compound  space group  system  functional  E_form [eV per atom]  experiment
Ta2V3S8  C2/m  -  r²SCAN  -1.2  -
molybdenum mononitride  P63/mmc  -  r²SCAN  -0.5  MoN (phase not stated): formation enthalpy = -70 kJ/mol
Tl3TaO4  Imm2  -  r²SCAN  -1.8  -
LuAgTe2  P-421m  -  r²SCAN+rVV10  -1.0  -
Cd30SiSe32  P-43m  -  r²SCAN+rVV10  -0.7  -
ZnMo2O4  P2  -  r²SCAN+U  -1.7  -
Pr3SmPd2Sn2O14  Pmm2  -  r²SCAN  -2.4  -
Ba2(SO4)2·H2O  P1  -  r²SCAN  -2.1  -
zirconium monosilicide  Cmcm  no spin  r²SCAN  -0.9  ZrSi (phase not stated): formation enthalpy = -154.81 kJ/mol (298 K)
CaBe2Ge2-type NdIr2Si2  -  -  r²SCAN  -1.1  -
NaZr4N6  Cmcm  -  r²SCAN  -1.4  -
tetragonal lead titanium oxide  P4mm  -  r²SCAN+rVV10  -2.6  formation enthalpy = -1145.2 kJ/mol, or -2.3738 eV/atom (tetragonal, 298 K)
Ni5Ga2SiB2  P4/mbm  -  r²SCAN  -0.2  -
La2GdHfO5N  Cmc21  -  r²SCAN  -3.3  -
IrAlSi  Amm2  -  r²SCAN  -0.7  -
CsSm2AgSe4  Cmcm  -  r²SCAN  -1.7  -
LaGaSiO  R3m  -  r²SCAN+rVV10  -1.7  -
tantalum(V) oxide  Pmmn  -  r²SCAN  -3.1  Ta2O5 (phase not stated): formation enthalpy = -489 kcal/mol (298 K)
PbCdTeO6  C2  -  r²SCAN  -1.1  -
MgFe5V6O24  P1  -  r²SCAN+U  -2.1  -
CsCu3Co4Mn2O12  C2/m  -  r²SCAN+U  -1.4  -
CuAl3PN5  C2221  -  r²SCAN+rVV10  -1.2  -
neodymium aluminate perovskite  R-3c  -  r²SCAN+U  -3.7  formation enthalpy = -1794.1 kJ/mol (perovskite, 298 K)
lithium metathioborate  I-42d  -  HSE06  -0.9  -